optPBE-vdW predicts that Pt<sub>4</sub>SmBa in No. 216 has a magnetic moment of 0.98 μB/atom.